crystal	symmetry	case	functional	remark	result
interstitially incorporated Ni in amorphous Si3N4	-	total charge -1, EF halfway between the band edges, sample mean over cells with the metal at each cell's lowest-energy site	r²SCAN+rVV10 on r²SCAN geometries	not checked against measurements; a learned potential made the glass; the guest binds to a flaw of the glass in some cells; charge or spin leaves the guest in some cells	heat of solution relative to bulk Ni 1.42 eV; E_sol (ref. free Ni atom) -3.42 eV
an extra Mo atom in amorphous AlN	-	charge 0, mean over cells' lowest sites	DFT-r2SCAN	not checked against measurements; a learned potential made the glass	heat of solution relative to bulk Mo 3.50 eV; E_sol (ref. free Mo atom) -2.12 eV
added Na atom in a-SiCN:H (H content 39 at.%)	-	q = 0, average of the lowest-energy sites of the cells	PBEsol on r²SCAN geometries	not checked against measurements; the glass is a bond-switching model; charge or spin leaves the guest in some cells; the glass settled further in some cells	heat of solution relative to bulk Na 0.62 eV; E_sol (ref. free Na atom) -0.53 eV
TaN (tantalum nitride)	P-6m2	Ni_i defect	optB86b-vdW on r²SCAN geometries	not checked against measurements	heat of solution of Ni from bulk nickel 6.35 eV
NiAl (nickel monoaluminide)	Pm-3m	B bound to the Al vacancy, 8 Ni and 6 Al around B, counting Al vacancy formation relative to pure Al, B supplied by B2H6 with loss of H2	PBEsol on rescaled r²SCAN geometries	not checked against measurements	energy of solution ΔE_sol (ZPE not included) 2.17 eV; E_sol incl. r2SCAN ZPE 1.78 eV
interstitially incorporated Ni in amorphous CaMgSi2O6	-	total charge +2, EF halfway between the band edges, sample mean over cells with the metal at each cell's lowest-energy site	r²SCAN+rVV10 on r²SCAN geometries	not checked against measurements; a learned potential made the glass	heat of solution relative to bulk Ni 1.39 eV; E_sol (ref. free Ni atom) -3.46 eV
SiO2 (amorphous)	-	one Ar atom, energetically preferred site in one glass model, centered 3.56 Å from the nearest atom of the unperturbed network, closest approach Ar–O at 3.56 Å	rev-vdW-DF2 on r²SCAN+rVV10 geometries	not checked against measurements; a learned potential made the glass	gas insertion energy E_ins (w.r.t. the free gas, negative for binding) -0.28 eV
an extra Li atom in amorphous Ru50Ta50	-	relaxed from the largest voids, mean over sites	PBEsol on r²SCAN geometries	not checked against measurements; a learned potential made the glass	heat of solution relative to bulk Li 0.88 eV
TiTaN2 (titanium tantalum nitride)	I41/amd	Al_Ti defect, ordered alloy	RPBE on r²SCAN geometries	not checked against measurements	solution energy of Al relative to bulk Al and bulk Ti 1.45 eV
carbon-doped oxide (SiCOH) with one CH3 for every three Si (amorphous Si30C10O55H30 model)	-	one H2O molecule, energetically preferred site in one glass model, centered 2.47 Å from the nearest atom of the unperturbed network, closest approach H–O at 1.90 Å	rev-vdW-DF2 on r²SCAN+rVV10 geometries	not checked against measurements; the glass is a bond-switching model	gas insertion energy E_ins (w.r.t. the free gas, negative for binding) -0.42 eV
amorphous organosilicate dielectric (SiCOH) averaging 0.67 methyl groups per silicon atom (simulated as Si27C18O45H54)	-	one Kr atom, energetically preferred site in one glass model, centered 2.64 Å from the nearest atom of the unperturbed network, closest approach Kr–H at 2.87 Å	PBE0-D3(BJ) on r²SCAN+rVV10 geometries	not checked against measurements; the glass is a bond-switching model	gas insertion energy E_ins (w.r.t. the free gas, negative for binding) -0.13 eV
borosilicate glass with 4 B per 15 Si and one extra Ru atom	-	q = 0, average of the lowest-energy sites of the cells	r²SCAN+rVV10 on r²SCAN geometries	not checked against measurements; the glass is a bond-switching model	heat of solution relative to bulk Ru 5.11 eV; E_sol (ref. free Ru atom) -1.56 eV
excess Mo atom dissolved in P-doped SiO2 glass with P:Si of 1:8	-	total charge +3, EF halfway between the band edges, sample mean over cells with the metal at each cell's lowest-energy site	DFT-r2SCAN	not checked against measurements; the glass is a bond-switching model	heat of solution relative to bulk Mo 6.62 eV; E_sol (ref. free Mo atom) 1.00 eV
AlN (amorphous)	-	one Kr atom, energetically preferred site in one glass model, centered 0.79 Å from the nearest atom of the unperturbed network, closest approach Kr–Al at 2.55 Å	rev-vdW-DF2 on r²SCAN+rVV10 geometries	not checked against measurements; a learned potential made the glass; bonds of the glass change	gas insertion energy E_ins (w.r.t. the free gas, negative for binding) 3.96 eV
OsAl intermetallic	Pm-3m	C bound to the Os vacancy, 2 Al and 3 Os around C, counting Os vacancy formation relative to pure Os, C supplied by CH4 with loss of H2	RPBE on rescaled r²SCAN geometries	not checked against measurements	energy of solution ΔE_sol (ZPE not included) 4.03 eV; E_sol incl. r2SCAN ZPE 3.52 eV
added Ca atom in a-SiCN:H (H content 39 at.%)	-	q = 0, average of the lowest-energy sites of the cells	PBEsol on r²SCAN geometries	not checked against measurements; the glass is a bond-switching model	heat of solution relative to bulk Ca -0.58 eV; E_sol (ref. free Ca atom) -2.69 eV